Cs2CuAsI6 in Fm-3m by SevenNet-0 (machine-learned potential) -> enthalpy of formation -0.84 eV/atom
SnGeSTe in R3m by revTPSS -> enthalpy of formation -0.27 eV/atom
BiSbTe<sub>3</sub> in R3m by PBEsol -> enthalpy of formation 0.00 eV/atom
Pt<sub>3</sub>Au intermetallic in Pm-3m by PET-OMAD-S (machine-learned potential) -> enthalpy of formation 0.05 eV/atom
lead silicide Pb<sub>3</sub>Si<sub>5</sub> in Amm2 by PET-OMAD-S (machine-learned potential) -> enthalpy of formation 0.36 eV/atom
WTiSSe<sub>3</sub> in P3m1 by PBE (remark: doubtful: it includes the strain energy of another functional's geometry) -> enthalpy of formation -0.79 eV/atom
HfMoCAs in P3m1 by PBE (remark: doubtful: it includes the strain energy of another functional's geometry) -> enthalpy of formation -0.28 eV/atom
strontium iron hafnium oxide SrFe<sub>2</sub>HfO<sub>6</sub> in P4/mmm by PBE -> enthalpy of formation -1.92 eV/atom
ordered MgS<sub>0.5</sub>Se<sub>0.5</sub> in Ima2 by PW91 -> enthalpy of formation -1.37 eV/atom
Ru2Si in Pnma by PBEsol -> enthalpy of formation -0.43 eV/atom
HfGeSi2O8 in I-4 by SevenNet-0 (machine-learned potential) -> enthalpy of formation -2.48 eV/atom
TeBr<sub>2</sub> in P4<sub>2</sub>/mnm by r²SCAN+D4 -> enthalpy of formation -0.32 eV/atom
Ag<sub>2</sub>HgSiTe<sub>4</sub> in I-42m by MACE-MPA-0+D3(BJ) (machine-learned potential) -> enthalpy of formation -0.04 eV/atom
Zr<sub>2</sub>N<sub>2</sub>O in I4/mmm by MACE-MPA-0 (machine-learned potential) -> enthalpy of formation -2.07 eV/atom
lanthanum barium niobium oxide LaBa<sub>2</sub>NbO<sub>6</sub> in P4/mmm by r2SCAN -> enthalpy of formation -3.10 eV/atom
CuFe<sub>2</sub>Co<sub>2</sub>Ni<sub>7</sub> intermetallic in P-4m2 by MACE-MPA-0 (machine-learned potential) -> enthalpy of formation -0.03 eV/atom
thortveitite-type Mg<sub>2</sub>As<sub>2</sub>O<sub>7</sub> by MACE-MPA-0+D3(BJ) (machine-learned potential) -> enthalpy of formation -2.06 eV/atom
Ni<sub>3</sub>Si<sub>5</sub>Bi in P3m1 by LDA (remark: doubtful: it includes the strain energy of another functional's geometry) -> enthalpy of formation -0.33 eV/atom
ordered Sc<sub>0.75</sub>Al<sub>0.25</sub>N in Pm-3m by PBE -> enthalpy of formation -1.63 eV/atom
RhNi<sub>2</sub> intermetallic in P-3m1 by r²SCAN+rVV10 (remark: doubtful: it includes the strain energy of another functional's geometry) -> enthalpy of formation 0.05 eV/atom
CsPbI<sub>2</sub>Br perovskite in P4/mmm by revPBE+D3(BJ) -> enthalpy of formation -1.41 eV/atom
SiSeI<sub>2</sub> in C2/m by LDA (remark: doubtful: it includes the strain energy of another functional's geometry) -> enthalpy of formation -0.20 eV/atom
LuTaO4 in P-4m2 by revPBE (remark: doubtful: it includes the strain energy of another functional's geometry) -> enthalpy of formation -2.77 eV/atom
ScBP<sub>2</sub> in P-3m1 by PBE+D3(BJ) -> enthalpy of formation -0.55 eV/atom
Sr3Hf2TaO9 in P4/mmm by SCAN (remark: doubtful: it includes the strain energy of another functional's geometry) -> enthalpy of formation -3.52 eV/atom
VOF<sub>3</sub> in P2<sub>1</sub>/c by SCAN (remark: doubtful: it includes the strain energy of another functional's geometry) -> enthalpy of formation -2.84 eV/atom
AuNi3 in Pmmm by revTPSS (remark: doubtful: it includes the strain energy of another functional's geometry) -> enthalpy of formation 0.10 eV/atom
ζ′-Au<sub>5</sub>Sn by PBE -> enthalpy of formation -0.04 eV/atom; vs lab value: formation enthalpy = -34.8 kJ/mol, or -0.0601 eV/atom (ζ′, hcp)
chromium telluride Cr<sub>3</sub>Te<sub>4</sub>, nanosheet by PBEsol -> enthalpy of formation 0.03 eV/atom
ordered Ta<sub>0.5</sub>Nb<sub>0.5</sub>C in Imma by LDA -> enthalpy of formation -0.65 eV/atom
Hf<sub>2</sub>CN in P2/m by PBE -> enthalpy of formation -1.43 eV/atom
HgMg3S4 in Cm by PBE -> enthalpy of formation -1.09 eV/atom